Simulation summary

With r²SCAN, we obtain for Na2HgGeO4 in Pmn21 an abs(C_Q) for Ge of 7.87 MHz and a Ge NQR frequency ν_NQR (highest line) of 1.29 MHz.
With r2SCAN+rVV10, we obtain for C2HO2Cl3 in P21/c an electron band mass of 12.00 m_0.
With r²SCAN, we obtain for AgGe2SiP4 in Fmm2 a stiffness matrix element C11 of 117 GPa, a stiffness matrix element C12 of 48.2 GPa, a stiffness matrix element C13 of 43.7 GPa, a stiffness matrix element C22 of 156 GPa, a stiffness matrix element C23 of 71.7 GPa and a stiffness matrix element C33 of 94.3 GPa.
With r2SCAN shifted to the HSE06 gap, we obtain for K2Rh2SnO6 in C2/m a refractive index extrapolated to infinite wavelength of 2.06, an optical permittivity ε_opt of 4.24, a refractive index at a wavelength of 589 nm of 2.12, a Δn(λ → ∞) of 0.260, a Δn at 589 nm of 0.300 and an Abbe number V_d of 22.